DFT results

crystal & space group & system & theory & remark & result \\
\hline
zinc-blende GaAs & F-43m & interstitial O, charge -2, atom: As with 4 Ga at 2.42 to 2.45 Å and 1 O at 2.97 Å, 3.0 Å from the defect & DFT-r2SCAN & - & As Bader charge q (ground state) -0.67 e; Bader charge difference Δq of As (defective minus pristine crystal) 0.00 e \\
B3 AlAs & - & As vacancy (V$_\text{As}$), charge +3, atom: As with 4 Al at 2.39 to 2.51 Å, 4.1 Å from the defect & DFT-r2SCAN & - & As Bader charge q (ground state) -1.99 e; Bader charge difference Δq of As (defective minus pristine crystal) 0.00 e \\
ZnTe & F-43m & As on Te's site at the coherent twin boundary on (111), a rotation twin, charge -1 & DFT-r2SCAN & - & Q$_{Bader}$(As), site nearest the fault plane -0.78 e; nearest-neighbor distance of As on the site nearest the fault plane 2.4 Å; net atomic charge of As from Bader analysis, far from the fault -0.78 e; d$_{NN}$(As) far from the fault 2.398 Å \\
CuAu-I ordered InGaAs2 & P-4m2 & In on As's site, In and Ga in alternate (001) planes (the real alloy is mostly random), charge 0, atom: As with 2 Ga at 2.51 Å and 2 In at 2.69 to 2.74 Å, 3.9 Å from the defect & DFT-r2SCAN & - & As Bader charge q (ground state) -0.68 e; Bader charge difference Δq of As (defective minus pristine crystal) 0.01 e \\
wurtzite GaN & P6$_{3}$mc & pair made of P at the N position and As at the N position (P$_\text{N}$–As$_\text{N}$), charge +2, atom: As with 4 Ga at 2.31 to 2.52 Å and 1 P at 2.46 Å, part of the defect & DFT-r2SCAN & - & As Bader charge q (ground state) -0.63 e \\
α-quartz SiO$_{2}$ & P3$_{2}$21 & pair made of Ga at the Si position and As at the Si position (Ga$_\text{Si}$–As$_\text{Si}$), charge 0, atom: As with 4 O at 1.65 to 1.70 Å, part of the defect & DFT-r2SCAN & - & As Bader charge q (ground state) 2.81 e \\
clean (0001) surface of ruthenium & - & As atom (bonded to 3 Ru of the surface) of reacted AsH3 (split into As (on Ru) and 3 × H (on Ru)), coverage 0.99 × 10¹⁴ cm⁻² & r2SCAN on r2SCAN+rVV10 geometries & other products may be lower & ground-state q$_{Bader}$(As) 0.01 e; Q$_{Bader}$ of As (final state, incl. core-hole charge) -0.28 e; ΔN$_{Bader}$ of the adsorbate (core-hole state minus ground state, overestimates charge transfer) 1.29 \\
gaseous triethoxyarsine (As(OEt)3) & - & As atom (bonded to 3 O), isolated molecule & r2SCAN on r2SCAN+rVV10 geometries & - & ground-state q$_{Bader}$(As) 1.69 e; Q$_{Bader}$ of As (final state, incl. core-hole charge) 1.82 e \\
AlN & P6$_{3}$mc & N-site As at the (11-20) prism-plane stacking fault, shift vector 1/2[1-101], supercell charge 0 & DFT-r2SCAN & - & Q$_{Bader}$(As), site nearest the fault plane -2.29 e; nearest-neighbor distance of As on the site nearest the fault plane 2.228 Å; net atomic charge of As from Bader analysis, far from the fault -2.31 e; d$_{NN}$(As) far from the fault 2.231 Å; relaxation volume far from the fault 17.8 Å^3 \\
bare Mo(110) & - & As atom (bonded to 3 H, and to Mo of the surface) of intact adsorbed AsH3, coverage 0.89 per nm² & r2SCAN on r2SCAN+rVV10 geometries & at best metastable, as a reacted form is lower & ground-state q$_{Bader}$(As) 0.63 e; Q$_{Bader}$ of As (final state, incl. core-hole charge) 0.34 e; ΔN$_{Bader}$ of the adsorbate (core-hole state minus ground state, overestimates charge transfer) 0.74 \\
monoclinic HfO$_{2}$ & - & As at the O position (As$_\text{O}$), charge -1, on the O site with 3 Hf at 2.04 to 2.14 Å, atom: As with 5 Hf at 2.43 to 3.07 Å and 8 O at 2.73 to 3.07 Å, part of the defect & DFT-r2SCAN & - & As Bader charge q (ground state) -1.24 e \\
Si & Fd-3m & As substituting for Si at the (111) coherent twin boundary, 0 charge state, its own carrier present, heavy-doping regime & r2SCAN (VASP) & - & Q$_{Bader}$(As), site nearest the fault plane -1.1 e; d$_{min}$(As–Si) at the site closest to the fault plane 2.425 Å; distance of the As atom from its nominal position when occupying the site nearest the fault plane 0.00 Å; net atomic charge of As from Bader analysis, far from the fault -1.1 e; smallest arsenic–silicon separation well away from the fault 2.425 Å; distance of the As atom from its ideal site in the bulk-like region far from the fault 0.00 Å \\